{"compound": "ring opening of adsorbed cyclo[C(CHC)CCCHCH] to CCHCHC(C)CHC* on Rh(211)", "method": "harmonic transition-state theory on r2SCAN+rVV10//rev-vdW-DF2", "remark": "the same calculation in rev-vdW-DF2 missed its lab check on barriers; the slab's lower magnetic state isn't used", "log10 of the forward rate constant in s⁻¹ (200 °C)": 8.0, "log10 of the forward rate constant in s⁻¹ (300 °C)": 8.9, "log10 of the forward rate constant in s⁻¹ (400 °C)": 9.5, "log10 of the backward rate constant in s⁻¹ (300 °C)": 4.8}
{"compound": "the reaction RuCl2(CO)3* + Si* → RuCl(CO)3* + SiCl* on Ru/Si-terminated CsCl-type RuSi(110)", "method": "harmonic transition-state theory on rev-vdW-DF2", "remark": "this method missed its lab check on barriers", "log10 of the forward rate constant in s⁻¹ (200 °C, per site at unit coverages)": 8.5, "log10 of the forward rate constant in s⁻¹ (300 °C, per site at unit coverages)": 9.2, "log10 of the forward rate constant in s⁻¹ (400 °C, per site at unit coverages)": 9.7, "log10 of the backward rate constant in s⁻¹ (300 °C, per site at unit coverages)": 1.8}
{"compound": "Mo(NH3)F* → MoF* + NH3* on the Mo/N-terminated β-Mo2N(001) surface", "method": "harmonic transition-state theory on r2SCAN+rVV10//rev-vdW-DF2", "remark": "the same calculation in rev-vdW-DF2 missed its lab check on barriers", "log10 of the forward rate constant in s⁻¹ (200 °C)": 8.9, "log10 of the forward rate constant in s⁻¹ (300 °C)": 9.5, "log10 of the forward rate constant in s⁻¹ (400 °C)": 10.0}
{"compound": "CHCHCH(ads) → CHCCH(ads) + H(ads) on hexagonal MoSi2(10-11) (Si termination)", "method": "harmonic transition-state theory on RPBE//rev-vdW-DF2", "log10 of the forward rate constant in s⁻¹ (200 °C)": 2.8, "log10 of the forward rate constant in s⁻¹ (300 °C)": 4.7, "log10 of the forward rate constant in s⁻¹ (400 °C)": 6.0, "log10 of the backward rate constant in s⁻¹ (300 °C, per site at unit coverages)": 4.7}